Calculated properties

At the RPA@r²SCAN level, ZrSe in P63/mmc (remark: doubtful: it includes the strain energy of another functional's geometry) shows an energy per atom referenced to the P-6m2 structure of 88.33 meV/atom.

According to PET-OMAD-S (machine-learned potential), TeZr in Fm-3m has an energy per atom referenced to the P-6m2 structure of 445.0 meV/atom.

According to HISS, CaY<sub>3</sub> in Pmm2 (remark: doubtful: it includes the strain energy of another functional's geometry) has an energy per atom referenced to the P-6m2 structure of 84.36 meV/atom.

At the MS1 level, HfS in I4<sub>1</sub>md shows an energy per atom referenced to the P-6m2 structure of 26.32 meV/atom.